transition-state theory on rev-vdW-DF2//r2SCAN+rVV10 run on amorphous SiO2 surface bearing 4.1 OH groups per nm², reaction O-H* + RuO4 → O-RuO3(OH)* at a full inhibitor layer of methanesulfonic acid (bound by MeSO3H + OH* → CH3SO3* + H2O; 3.4 per nm²), 1.45 nm² cell, gas at 10 Pa (remark: not checked against measurements; one patch of a glass that a learned potential made; the product can fall back, so it assumes a further step that takes 1 s; the slab has a lower form; with estimated vibrations) finished: log10 of the net rate per site in s⁻¹, ignoring competing reactions (150 °C) = -31.7, log10 of the net rate per site in s⁻¹, ignoring competing reactions (250 °C) = -27.9, log10 of the net rate per site in s⁻¹, ignoring competing reactions (350 °C) = -25.4
transition-state theory on HSE06-D3(BJ)//r2SCAN+rVV10 run on wurtzite CoO(0001) with 5.7 bridging OH per nm² (a model of cobalt's native oxide), reaction [C2H3O2]* + MoCl5 → Cl* + [C2H3O2]MoCl4* at a full inhibitor layer of acetic acid (bound by AcOH + OH* → C2H3O2* + H2O; 5.7 per nm²), less one molecule per cell,, 1.40 nm² cell, gas at 10 Pa (remark: not checked against measurements; from a constrained structure, not a true saddle; its electronic state is in doubt; other bonds change too; the product can fall back, so it assumes a further step that takes 1 s; with estimated vibrations) finished: log10 of the net rate per site in s⁻¹, ignoring competing reactions (250 °C) = -9.9, log10 of the net rate per site in s⁻¹, ignoring competing reactions (400 °C) = -10.7, log10 of the net rate per site in s⁻¹, ignoring competing reactions (550 °C) = -11.2
transition-state theory on rev-vdW-DF2//r2SCAN+rVV10 run on clean ruthenium (0001) surface, reaction [C2H5O]* + Ru(EtCp)2 → EtCp* + [C2H5O]Ru(EtCp) (Ru(EtCp)2 = bis(ethylcyclopentadienyl)ruthenium) at a full inhibitor layer of ethanol (bound by EtOH → C2H5O* + ½ H2; 5.7 per nm²), less one molecule per cell,, 1.57 nm² cell, gas at 10 Pa (remark: not checked against measurements; from a constrained structure, not a true saddle; the separated products may be too high; with estimated vibrations) finished: log10 of the net rate per site in s⁻¹, ignoring competing reactions (150 °C) = -29.8, log10 of the net rate per site in s⁻¹, ignoring competing reactions (250 °C) = -24.4, log10 of the net rate per site in s⁻¹, ignoring competing reactions (350 °C) = -20.7
transition-state theory on optB88-vdW//r2SCAN+rVV10 run on amorphous Si3N4 with 4.3 NH2 and 4.3 NH per nm², reaction N-H* + Si2H6 → N-SiH2(SiH3)* + H2, 1.16 nm² cell, gas at 10 Pa (remark: r2SCAN+rVV10 missed its lab check on sticking probabilities; a lower path may exist; its edge-sharing tetrahedra may be unusually reactive; one patch of a glass that a learned potential made; the slab has a lower form) finished: log10 of the net rate per site in s⁻¹, ignoring competing reactions (150 °C) = -9.8, log10 of the net rate per site in s⁻¹, ignoring competing reactions (250 °C) = -7.9, log10 of the net rate per site in s⁻¹, ignoring competing reactions (350 °C) = -6.7, log10 of the net rate per site in s⁻¹, ignoring competing reactions (450 °C) = -5.7